DFT results

| crystal | symmetry | system | experiment | method | remark | result |
|---|---|---|---|---|---|---|
| trigonal Co2AlSi2 | P-3m1, no. 164 | (0001) facet, 13.9 Å thin film | - | PBEsol | - | WF 4.99 eV |
| rhombohedral Cd3ZnSeTe3 | R3m, no. 160 | - | - | PBEsol | - | theoretical largest gap near E_F 0.363 eV; theoretical electronic gap between occupied and empty levels 0.363 eV |
| hexagonal ScCu2N2I | P-6m2, no. 187 | - | - | PBEsol | - | D(E) averaged from about 0.2 eV below to about 0.2 eV above E_F 0.772 states/eV per atom; G_VRH 43.97 GPa; VRH-averaged elastic modulus E 116.5 GPa; C11 196.2 GPa; C12 95.32 GPa; C13 60.22 GPa |
| rhombohedral Ba2OS | R-3m, no. 166 | neutral barium vacancy, 28 atoms/cell | - | optB88-vdW | doubtful: the moment doesn't fit the electron count, so bands are partly filled on this k-mesh | total magnetic moment per cell 1.878 Bohr magnetons; highest spin magnetic moment among all atomic sites 0.273 Bohr magnetons |
| tetragonal W4Ag | I4/mmm, no. 139 | indium atom occupying a silver lattice site, on 1 of 5 sublattice sites | - | PBEsol | - | cell length a 3.224 Å; length of lattice vector c 15.50 Å; mean distance between the dopant and its 14 nearest neighbours 2.986 Å; atomic volume change ΔΩ/Ω_0 0.834 % |
| orthorhombic KHg2 | Imma, no. 74 | (110) facet, 10.8 Å thin film | - | r²SCAN | doubtful | D(E) averaged from about 0.2 eV below to about 0.2 eV above E_F 0.475 states/eV per atom |
| orthorhombic NiGe | Pnma | (001) surface, 8.6 Å film | - | revPBE | - | WF 4.35 eV |
| ferroelectric lithium metatantalate | R3c, no. 161 | - | smallest direct gap 4.9 eV (298 K) | HSE06@PBE | - | theoretical min. direct gap 5.683 eV |
| MoTe2 | - | Sb substituting for Te in a sheet, 12.5% Sb | - | PBE | - | thickness t measured between outermost atomic centres 3.836 Å; mean distance between the dopant and its 3 nearest neighbours 2.796 Å; ΔA_atom/A_atom -1.799 % |
| orthorhombic Fe2PtNi | Cmmm, no. 65 | - | - | PBEsol | - | D(E) averaged from about 0.4 eV below to about 0.4 eV above E_F 0.794 states/eV per atom; spin polarization ratio near the Fermi energy -33.73 %; highest spin magnetic moment among all atomic sites 2.712 Bohr magnetons |
| rhombohedral ScInAl2N4 | R-3m, no. 166 | - | - | PET-MAD-S 1.6+D3(BJ) (machine-learned potential) | - | minimum optical phonon frequency ω_min at the Γ point (imaginary modes negative) 127.2 cm^-1 |
| orthorhombic Nb2W | Fmmm, no. 69 | (001) facet, 20.6 Å thin film | - | PBEsol | - | WF 4.57 eV |